Calculations on PrCo(CN)6 in P63/mmc with DFT-r2SCAN yield an average frequency weighted by the Pr partial VDOS of 141 cm^-1, an average frequency weighted by the Co partial VDOS of 356 cm^-1, an average frequency weighted by the C partial VDOS of 743 cm^-1 and an average frequency weighted by the N partial VDOS of 528 cm^-1.
Calculations on AsBiSe in Pnma, No. 62 with r2SCAN+rVV10 yield an average frequency weighted by the Bi partial VDOS of 75 cm^-1, an average frequency weighted by the As partial VDOS of 150 cm^-1 and an average frequency weighted by the Se partial VDOS of 125 cm^-1.
With DFT-r2SCAN, we obtain for AuO3Sb in C2/m, No. 12 an average frequency weighted by the Au partial VDOS of 94 cm^-1, an average frequency weighted by the Sb partial VDOS of 232 cm^-1 and an average frequency weighted by the O partial VDOS of 476 cm^-1.
With r2SCAN+U, we obtain for LaMn3Cr4O12 in Im-3 an average frequency weighted by the La partial VDOS of 143 cm^-1, an average frequency weighted by the Mn partial VDOS of 258 cm^-1, an average frequency weighted by the Cr partial VDOS of 325 cm^-1 and an average frequency weighted by the O partial VDOS of 466 cm^-1.
Calculations on Sr6Sc2Al4O15 in C2 with DFT-r2SCAN yield an average frequency weighted by the Sr partial VDOS of 133 cm^-1, an average frequency weighted by the Sc partial VDOS of 294 cm^-1, an average frequency weighted by the Al partial VDOS of 496 cm^-1 and an average frequency weighted by the O partial VDOS of 411 cm^-1.
Calculations on C2Na2Pd in P-3m1, No. 164 with DFT-r2SCAN yield an average frequency weighted by the Na partial VDOS of 155 cm^-1, an average frequency weighted by the Pd partial VDOS of 130 cm^-1 and an average frequency weighted by the C partial VDOS of 620 cm^-1.
With r2SCAN+rVV10, we obtain for GeInTe3 in P-31m, No. 162 an average frequency weighted by the In partial VDOS of 93 cm^-1, an average frequency weighted by the Ge partial VDOS of 190 cm^-1 and an average frequency weighted by the Te partial VDOS of 98 cm^-1.
Calculations on Mg3Ni20P6 in Fm-3m with DFT-r2SCAN yield an average frequency weighted by the Mg partial VDOS of 238 cm^-1, an average frequency weighted by the Ni partial VDOS of 193 cm^-1 and an average frequency weighted by the P partial VDOS of 374 cm^-1.
Calculations on K2NiF4-type CoLaO4Sr in I4mm, No. 107 with r2SCAN+U yield an average frequency weighted by the Sr partial VDOS of 156 cm^-1, an average frequency weighted by the La partial VDOS of 143 cm^-1, an average frequency weighted by the Co partial VDOS of 320 cm^-1 and an average frequency weighted by the O partial VDOS of 391 cm^-1.
Calculations on BiBrCdS2 in C2/m, No. 12 with DFT-r2SCAN yield an average frequency weighted by the Bi partial VDOS of 74 cm^-1, an average frequency weighted by the Cd partial VDOS of 90 cm^-1, an average frequency weighted by the S partial VDOS of 224 cm^-1 and an average frequency weighted by the Br partial VDOS of 92 cm^-1.
With DFT-r2SCAN, we obtain for Ca2O5Te in C2/c, No. 15 an average frequency weighted by the Ca partial VDOS of 216 cm^-1, an average frequency weighted by the Te partial VDOS of 256 cm^-1 and an average frequency weighted by the O partial VDOS of 443 cm^-1.
Calculations on MnGaSe3 in Cmc21 with r2SCAN+rVV10 yield an average frequency weighted by the Mn partial VDOS of 176 cm^-1, an average frequency weighted by the Ga partial VDOS of 173 cm^-1 and an average frequency weighted by the Se partial VDOS of 139 cm^-1.
Calculations on hexagonal cobalt(II) selenide with DFT-r2SCAN yield an average frequency weighted by the Co partial VDOS of 158 cm^-1 and an average frequency weighted by the Se partial VDOS of 144 cm^-1.
With r2SCAN+U, we obtain for α-MnMoO4-type chromium vanadate an average frequency weighted by the Cr partial VDOS of 307 cm^-1, an average frequency weighted by the V partial VDOS of 420 cm^-1 and an average frequency weighted by the O partial VDOS of 456 cm^-1.
With r2SCAN+U, we obtain for Al2GeNiO6 in R3, No. 146 an average frequency weighted by the Ni partial VDOS of 244 cm^-1, an average frequency weighted by the Al partial VDOS of 416 cm^-1, an average frequency weighted by the Ge partial VDOS of 291 cm^-1 and an average frequency weighted by the O partial VDOS of 522 cm^-1.
With r2SCAN+rVV10, we obtain for Bi2O4Sr in C2/m, No. 12 an average frequency weighted by the Sr partial VDOS of 135 cm^-1, an average frequency weighted by the Bi partial VDOS of 115 cm^-1 and an average frequency weighted by the O partial VDOS of 370 cm^-1.
With DFT-r2SCAN, we obtain for Ag2Cr2RhS6 in C2/m, No. 12 an average frequency weighted by the Ag partial VDOS of 82 cm^-1, an average frequency weighted by the Cr partial VDOS of 214 cm^-1, an average frequency weighted by the Rh partial VDOS of 184 cm^-1 and an average frequency weighted by the S partial VDOS of 277 cm^-1.
Calculations on AuF6Rh in R-3, No. 148 with DFT-r2SCAN yield an average frequency weighted by the Au partial VDOS of 122 cm^-1, an average frequency weighted by the Rh partial VDOS of 262 cm^-1 and an average frequency weighted by the F partial VDOS of 303 cm^-1.
Calculations on NTi3Zr in Pm-3m, No. 221 with DFT-r2SCAN yield an average frequency weighted by the Zr partial VDOS of 161 cm^-1, an average frequency weighted by the Ti partial VDOS of 210 cm^-1 and an average frequency weighted by the N partial VDOS of 478 cm^-1.
With r2SCAN+rVV10, we obtain for BaBiFMg in P4/nmm, No. 129 an average frequency weighted by the Ba partial VDOS of 90 cm^-1, an average frequency weighted by the Mg partial VDOS of 214 cm^-1, an average frequency weighted by the Bi partial VDOS of 75 cm^-1 and an average frequency weighted by the F partial VDOS of 207 cm^-1.
With r2SCAN+rVV10, we obtain for AsBa4BiO in I4mm, No. 107 an average frequency weighted by the Ba partial VDOS of 78 cm^-1, an average frequency weighted by the Bi partial VDOS of 62 cm^-1, an average frequency weighted by the As partial VDOS of 102 cm^-1 and an average frequency weighted by the O partial VDOS of 281 cm^-1.
With DFT-r2SCAN, we obtain for Ruddlesden–Popper O7Sr3Ti2 an average frequency weighted by the Sr partial VDOS of 134 cm^-1, an average frequency weighted by the Ti partial VDOS of 310 cm^-1 and an average frequency weighted by the O partial VDOS of 382 cm^-1.
With DFT-r2SCAN, we obtain for Ga2Se6Zn3 in R3, No. 146 an average frequency weighted by the Zn partial VDOS of 145 cm^-1, an average frequency weighted by the Ga partial VDOS of 175 cm^-1 and an average frequency weighted by the Se partial VDOS of 155 cm^-1.
With DFT-r2SCAN, we obtain for LuO12Y7 in I2_12_12_1, No. 24 an average frequency weighted by the Lu partial VDOS of 139 cm^-1, an average frequency weighted by the Y partial VDOS of 200 cm^-1 and an average frequency weighted by the O partial VDOS of 404 cm^-1.